{"formula": "Ge1 O8 Si1 Sn1 Zr1", "sg": "Pmmm", "xc": "r2SCAN meta-GGA", "effective mass of electrons [m_e]": 0.39}